Computed values

[DFT (PBEsol)] BaInP (space group Pnma), (100) surface, 11.4 Å film: E_vac − E_F = 3.5 eV
[PET-MAD-S 1.6 (machine-learned potential)] Au8CuIn2(001) surface (space group Immm), 11.8 Å film: surface energy σ = 0.8 J m⁻²
[GW (G0W0 from HSE06)] B3Si (space group Imma), Tl(Si) (site 1 of 2), 1 in 16: computed energy gap between occupied and unoccupied states = 0.859 eV
[DFT (PBEsol)] BiSb3S3Te3, ultrathin sheet: cell length a = 4.091 angstrom, unit-cell parameter b = 7.069 angstrom, thickness between the outermost atoms = 7.428 angstrom
[HSEsol] Ga3NPAs(010) surface (space group Imm2), 3.7 Å film (remark: doubtful: it includes the strain energy of another functional's geometry): surface energy σ = 0.6 J m⁻²
[HSE06 hybrid DFT] TaVO5 (space group Pnma), C(O) (site 3 of 4), 1 in 20: computed largest gap near E_F = 2.366 eV, computed energy gap between occupied and unoccupied states = 2.366 eV, net magnetic moment of the simulation cell (spin only) = 2 Bohr magnetons
[HSE06 hybrid DFT] Ca2RhPt3Si4 (space group C222), Sr(Ca), 1 in 6: density of states N(E) averaged over approximately E_F ± 0.4 eV = 0.292 states/eV per atom
[DFT (PBEsol)] Hf3N (space group R-3c) (remark: without LO-TO splitting): top zone-centre optical mode = 538 cm-1
[rVV10] SiSbTe3 (space group R-3), ultrathin sheet, 4 layers: E_vac − E_VBM = 4.9 eV
[HSE06+D3(BJ)] V3Te2 (space group I4/mmm), ultrathin sheet, 1 layer: E_vac − E_F = 4.1 eV
[DFT (PBEsol)] Y2Cu4GaAl3 (space group P-4m2), neutral Al(Y), 30-atom cell, from the pure elements: formation energy E_f = 2.9 eV
[DFT (PBEsol)] Pb2CN2Br2 (space group C2/m): bulk modulus B_0 = 37 GPa